Computed values

the ionizing electron collision that splits a free SnCl molecule to give Cl + Sn⁺ + 2e was studied in r2SCAN-D4//ωB97X-D3(BJ) (remark: not checked against measurements), where its 0 K thermochemical threshold energy equals 11.21 eV.
the gas-phase oxygen transfer RhCl(CO)2 + N2O → RhOCl(CO)2 + N2 was studied in ωB97X-D3(BJ), where its Δ_rS(298 K, 1 bar) equals 9.7 J/(mol K) and its ΣZPE(products) − ΣZPE(reactants) equals -11.2 kJ mol⁻¹.
the gas-phase reaction Zr(NMe2)3(NEt2) → Zr(NMe2)2(NEt2) + NMe2 was studied in a collision-limit estimate on PBE0-D3(BJ) (remark: not checked against measurements), where its maximum possible log10 k∞ at 200 °C, k∞ in s⁻¹ equals -19.3, its maximum possible log10 k∞ at 300 °C, k∞ in s⁻¹ equals -12.5 and its maximum possible log10 k∞ at 400 °C, k∞ in s⁻¹ equals -7.7.
Within DFT-PBEsol, polar orthorhombic HfO2 (space group 29) with cation-site Al at 6.25% and compensating O vacancies on 1.56% of the O sublattice ((111) epitaxial film, biaxial strain of +1%, alloy modelled by one Hf30Al2O63 SQS, spatially uniform switching by oxygen transit through the metal planes, via Pbcm) (remark: the same calculation in r2SCAN+rVV10 missed its lab check; real films switch at far lower fields) is found to have an E_c,int from the path's maximum slope, forward direction of 18.1 MV/cm and an intrinsic coercive field from the maximum slope of the switching path, backward of 17.8 MV/cm.
Within r2SCAN + SOC, CaNi2Si2 [#139] (remark: not checked against measurements) is found to have a ballistic conductance per unit area across the (001) plane of 0.638 ×10¹⁵ S/m², a ballistic conductance per unit area across the (100) plane of 0.824 ×10¹⁵ S/m², a ballistic conductance per unit area across the (110) plane of 0.792 ×10¹⁵ S/m², a ballistic conductance per unit area across the (101) plane of 0.823 ×10¹⁵ S/m², a ballistic conductance per unit area across the (111) plane of 0.804 ×10¹⁵ S/m² and an orientation-averaged ballistic conductance per unit area of 0.788 ×10¹⁵ S/m².
Within HSE06 on r2SCAN geometries, germanium [#227] (tensile axis [111], superimposed isotropic tension held at 2 GPa, remaining stresses relaxed, with the hydrostatically expanded crystal as the stress and strain reference) (remark: not checked against measurements; a rough estimate, from a coarse k-mesh) is found to have an estimated ideal tensile strength σ_ideal at the r2SCAN peak-stress strain of 13.0 GPa.
An O atom (bonded to 1 Ga and 3 Zn; 3.06 Å from the defect) at an O vacancy (charge 0; the missing O was bonded to 1 In, 1 Ga and 2 Zn; nearest metals Ga at 1.7 Å, In at 1.9 Å, Zn at 2.4 Å, Zn at 2.9 Å and Zn at 2.9 Å) in a-In–Ga–Zn–O with cation ratio In:Ga:Zn = 3:1:2 was studied in HSE06 on r2SCAN geometries (remark: such values missed their lab check; a learned potential made the glass; includes a lasting rearrangement of the glass), where its ¹⁷O quadrupole coupling C_Q (eQV_zz/h) equals 3.21 MHz.
The reaction Ga* + 3 F* + 3 CH4(g) → Ga(CH3)3(g) + 3 HF(g) at the added Ga atom (originally bonded to 6 F) on GaF3(01-12) surface with one added formula unit of GaF3 (2.01 nm² supercell) was studied in rev-vdW-DF2//r2SCAN+rVV10 (remark: r2SCAN+rVV10 missed its lab check on which materials etch), where its overall energy of reaction per atom etched equals 5.00 eV.
A C atom (in C4H8O; bonded to 2 H and 2 C; one of 2 alike) of reacted butanal (turned into C5H11O (with CH3 from the slab, on Si)) on a-SiO2 (4.1 Si-CH3/nm²) (adsorption density 0.69 nm⁻²) was studied in HSE06 ΔSCF on r2SCAN+rVV10 geometries (remark: its lab check passed, but had no case like this; one small patch, and a learned potential made the glass; other products may be lower), where its C 1s XPS binding energy referred to the vacuum level of the surface before adsorption and calibrated to a single measured peak equals 289.42 eV.
the gas-phase abstraction Ru(dmbd)(CO)3 + H → Ru(CH3C(CH2)C(CH2)CH2)(CO)3 + H2 (dmbd: 2,3-dimethylbutadiene) was studied in transition-state theory with Eckart tunneling on ωB97M-V//ωB97X-D3(BJ) (remark: not checked against measurements), where its common logarithm of the high-pressure limiting rate coefficient in cm³ molecule⁻¹ s⁻¹ at 100 °C equals -15.2, its common logarithm of the high-pressure limiting rate coefficient in cm³ molecule⁻¹ s⁻¹ at 200 °C equals -14.4, its common logarithm of the high-pressure limiting rate coefficient in cm³ molecule⁻¹ s⁻¹ at 300 °C equals -13.7 and its common logarithm of the high-pressure limiting rate coefficient in cm³ molecule⁻¹ s⁻¹ at 400 °C equals -13.2.
Within PBE0-D3(BJ)//ωB97X-D3(BJ), the gas-phase electron–ZnFBr collision process yielding the ZnBr⁺ fragment ion, a neutral F atom and 2 free electrons (remark: not checked against measurements) is found to have a 0 K thermochemical threshold energy of 13.68 eV.
One triplet O2 molecule in vitreous Al2SiO5 (most stable site in a single supercell, center 2.53 Å from the nearest unperturbed host atom, shortest guest–host distance d(O–O) = 2.70 Å) was studied in PBE0-D3(BJ) on r2SCAN+rVV10 geometries (remark: not checked against measurements; a learned potential made the glass; the search can miss sites where the gas takes an electron or reacts), where its incorporation energy E_inc (free-gas reference, negative means bound) equals 0.09 eV.
The Ta_{i} defect in β-carborundum (N_defect = 1e20 cm^-3, charge state +3, free-carrier scattering omitted) was studied in r2SCAN + T-matrix and Boltzmann transport (remark: this method missed its lab check on dopants that give free carriers; the defect's scattering is probably a little low), where its average inverse relaxation time for phonon-defect scattering at 2 THz equals 9.1 ns⁻¹, its average inverse relaxation time for phonon-defect scattering at 3 THz equals 530 ns⁻¹, its average inverse relaxation time for phonon-defect scattering at 4 THz equals 450 ns⁻¹, its average inverse relaxation time for phonon-defect scattering at 6 THz equals 150 ns⁻¹, its average inverse relaxation time for phonon-defect scattering at 8 THz equals 220 ns⁻¹ and its average inverse relaxation time for phonon-defect scattering at 12 THz equals 190 ns⁻¹.
the gas-phase reaction Sc(MeCp)3 → Sc(cyclo[C(CH2)CHCHCHCH])(MeCp) + MeCpH (MeCpH: 1-methylcyclopentadiene) was studied in transition-state theory on ωB97M(2)//PBE0-D3(BJ) with Lindemann falloff (remark: the same calculation in ωB97M-V missed its lab check on main-group rates; the saddle lies below the separated products; a bond opens before this saddle, over an unknown barrier), where its log10 of the upper limit to the rate constant in s⁻¹ at 300 °C in 100 Pa of N2 equals -4.6.
Within r2SCAN+rVV10 with PBEsol's Born charges and ε∞, anatase TiO2:Nd (2 Nd replacing Ti, 1 O vacancy, 12-formula-unit cell) (most stable ordering identified (P1), optimized at zero stress, undistorted anatase axes labeled so that a ≤ b, single-domain state at 0 K and fixed strain) (remark: this method missed its lab check; the anatase cell is partly reconstructed) is found to have a smallest principal value of the zero-frequency dielectric tensor of 20.1, an intermediate principal static relative permittivity of 25.7 and a static dielectric constant ε_s (largest principal component) of 30.7.
Within PBE0-D3(BJ)/SMD//B3LYP-D4, the aqueous cleavage of the Sn-O bond of Sn(CH3)(OH)2-OSn(OH)2CH3 (a cluster model of a tin-oxo resist) by H2PO4⁻ (explicit solvation by 3 further H2O, 1 mol dm⁻³ etchant, mechanism in which the metal first coordinates the new ligand) (remark: this method missed its lab check; the metal has fewer neighbors than in many solids, so may react far more easily than its film; the metal may hold too few waters; ωB97M-V's barriers on metals are below measured ones; forms with a further bridge, which can be much lower, were left out) is found to have an overall free-energy barrier ΔG‡ (25 °C, largest climb from the reactants or any earlier minimum) of 31.9 kJ mol⁻¹ and a log10 of the pseudo-first-order Eyring rate constant per bond in s⁻¹ at 25 °C and 1 mol/L etchant of 7.2.
the gas-phase dissociative ionization e⁻ + B(OH2) → B⁺ + H2O + 2 e⁻ was studied in B2GP-PLYP-D3(BJ)//ωB97X-D3(BJ) (remark: not checked against measurements; the neutral has a lower form), where its 0 K thermochemical threshold energy equals 8.63 eV.
Within HSE06 ΔSCF on r2SCAN geometries, an O atom (neighbours Ga at 1.90 Å (which has 4 O), Zn at 1.97 Å (4 O), Zn at 2.00 Å (4 O), Zn at 2.13 Å (5 O)) in a-In–Ga–Zn–O with cation ratio In:Ga:Zn = 2:1:2 (non-defective cell, melt-quench realization 3) (remark: not checked against measurements; a learned potential made the glass) is found to have an O 1s XPS binding energy shift vs. the mean over O atoms in the defect-free film of 0.53 eV.
Within scalar-relativistic CCSD(T), the H–Zr pair (neutral atoms, isolated) (for the lowest-energy unrestricted determinant found) (remark: unlike r2SCAN's) is found to have a twice the total spin projection (2S_z) at 0.35 Å of 3, a twice the total spin projection (2S_z) at 0.4 Å of 3, a twice the total spin projection (2S_z) at 0.6 Å of 1, a twice the total spin projection (2S_z) at 0.7 Å of 1, a twice the total spin projection (2S_z) at 1.2 Å of 1 and a twice the total spin projection (2S_z) at 1.3 Å of 1.
Within PBEsol (partly with r2SCAN force constants) + T-matrix and Boltzmann transport, the As_{Zn} defect in IGZO [#160] (ordered approximant, 1e20 defects/cc, each with charge +1, excl. free-carrier scattering, directional avg.) (remark: the same calculation in r2SCAN missed its lab check on dopants that give free carriers; the defect's scattering is probably a little low; the real, disordered material conducts heat much less well; rough, as it relaxed to another structure than r2SCAN's; that move may be an artifact of one k-point) is found to have a κ_lat at 300 K with the defect modeled as a pure force-constant perturbation of 14.2 W m-1 K-1.
An O atom (bonded to 4 In; 2.66 Å from the defect) at an O vacancy (charge +2; the missing O was bonded to 3 In; nearest metals In at 2.2 Å, In at 2.3 Å, In at 2.3 Å, In at 3.6 Å and In at 3.6 Å) in non-crystalline In-Ga oxide of metal composition In:Ga = 3:1 was studied in LAK on r2SCAN geometries (remark: such values missed their lab check; a learned potential made the glass; the sign means little, as η is near 1), where its ¹⁷O quadrupole coupling C_Q (eQV_zz/h) equals 2.54 MHz.
Within r2SCAN + T-matrix and Boltzmann transport, C on Al's site in zinc-blende AlP [F-43m] (charge +1, no free-carrier scattering) (remark: this method missed its lab check on dopants that give free carriers; the defect's scattering is probably a little low) is found to have a lattice heat conductivity for 1 × 10¹⁷ defects per cubic centimetre at 300 K of 106 W m-1 K-1, a κ_L at 300 K with 1 × 10¹⁸ defects/cm³ of 105 W m-1 K-1, a lattice thermal conductivity at 300 K for a defect concentration of 1 × 10¹⁹ cm⁻³ of 96.1 W m-1 K-1, a 300 K lattice thermal conductivity at a defect density of 1E20 cm-3 of 64.2 W m-1 K-1 and a 300 K lattice thermal conductivity at a defect density of 1E21 cm-3 of 30.1 W m-1 K-1.
Within ωB97M-V/SMD//B3LYP-D4 with 12 explicit outer waters, the neutral complex [Cu(C3H4N2)(OH)] in water (linear, singlet, ligand bound by 1 ring N, protonated at ring N; ligand, in any protonation state: imidazole) is found to have a total IAO charge on the outer water molecules of -0.12 e.
A nearest-neighbor Si_{Ga}–V_{Ga} pair in wurtzite gallium mononitride (charge -1, spin 1/2, about C1 symmetry, nucleus: Ga with 4 N at 1.92 to 1.96 Å, 1.92 Å from the atom with the most spin, the lower in isotropic coupling's size of 2 such) was studied in DD-PBE0 on HSE06 geometries, where its ⁶⁹Ga nuclear quadrupole coupling eQV_zz/h equals 14.3 MHz and its spin-up minus spin-down electron count in the atom's Voronoi cell equals -0.005 electrons.